{"compound": "Al4 C6 Ti3", "space_group": "No. 166", "method": "r2SCAN", "unscreened plasma energy of free electrons [eV]": 2.82, "least unscreened plasma energy over polarisations [eV]": 0.69, "lowest plasmon [eV]": 21.53, "sunlight absorbed by an opaque piece [%]": 59, "daylight through a 10 nm film [%]": 51, "width of hyperbolic range [eV]": 0.34}
{"compound": "Pt2Cu3Au2", "space_group": "C2/m", "method": "r2SCAN", "unscreened plasma energy of free electrons [eV]": 6.01, "least unscreened plasma energy over polarisations [eV]": 5.52, "plasmonic quality −ε1/ε2 at 633 nm": 0.58, "sunlight absorbed by an opaque piece [%]": 32, "daylight through a 10 nm film [%]": 26, "width of hyperbolic range [eV]": 0.00}
{"compound": "Cu3 Sr2 Zn2", "space_group": "No. 12", "method": "r2SCAN", "unscreened plasma energy of free electrons [eV]": 4.96, "least unscreened plasma energy over polarisations [eV]": 3.36, "lowest plasmon [eV]": 9.08, "plasmonic quality −ε1/ε2 at 633 nm": 1.0, "sunlight absorbed by an opaque piece [%]": 33, "daylight through a 10 nm film [%]": 46}
{"compound": "GdAg2", "space_group": "I4/mmm", "method": "r2SCAN", "unscreened plasma energy of free electrons [eV]": 4.00, "lowest plasmon [eV]": 10.52, "plasmonic quality −ε1/ε2 at 633 nm": 0.00, "sunlight absorbed by an opaque piece [%]": 47, "daylight through a 10 nm film [%]": 26, "mean interband ε2 from 800 to 2500 nm": 18}